Calculated properties

- AlGa2B3N3P3 [P-62m]: PBEsol+D3(BJ) formation energy from the elements -0.14 eV atom⁻¹
- PtNiCuAl2 [P3m1]: GGA-PBEsol formation energy from the elements -0.50 eV atom⁻¹
- ScAl2GaO6 [Cm]: GGA-PBEsol formation energy from the elements -2.82 eV atom⁻¹
- VSiC2 [P3m1]: LDA (remark: doubtful: it includes the strain energy of another functional's geometry) formation energy from the elements 0.06 eV atom⁻¹
- ordered FeSe0.25S0.75, two-dimensional crystal: WC formation energy from the elements -0.50 eV atom⁻¹
- ordered GaAl0.5In0.5AsBi [Pm]: PET-MAD-S 1.6 (machine-learned potential) formation energy from the elements -0.22 eV atom⁻¹
- ordered W0.5Mo0.5O2 [Cm]: LDA (remark: doubtful: it includes the strain energy of another functional's geometry) formation energy from the elements -2.28 eV atom⁻¹
- CoRu2Ni2Si10 [Imm2]: GGA-PBE formation energy from the elements -0.36 eV atom⁻¹
- ZnSiN2 [R-3m]: GGA-PBE (remark: doubtful) formation energy from the elements -0.27 eV atom⁻¹
- ordered In0.8Al0.2As0.2P0.6Sb0.2 [P1]: PBEsol+D3 formation energy from the elements -0.23 eV atom⁻¹
- ordered AlTa0.25Nb0.75O4 [Immm]: r²SCAN formation energy from the elements -3.11 eV atom⁻¹
- SnSiGe2 [Pm]: AM05 (remark: doubtful: it includes the strain energy of another functional's geometry) formation energy from the elements 0.07 eV atom⁻¹
- Mg2CdZnO4 [C2/m]: MACE-MPA-0 (machine-learned potential) formation energy from the elements -2.02 eV atom⁻¹
- InBTeF4 [F-43m]: PET-MAD-S 1.6 (machine-learned potential) formation energy from the elements -2.15 eV atom⁻¹
- AlIn5P2As3Sb [P1]: GGA-PBE formation energy from the elements -0.24 eV atom⁻¹
- SbAsP2 [P1]: r²SCAN+D3(BJ) (remark: doubtful: it includes the strain energy of another functional's geometry) formation energy from the elements 0.11 eV atom⁻¹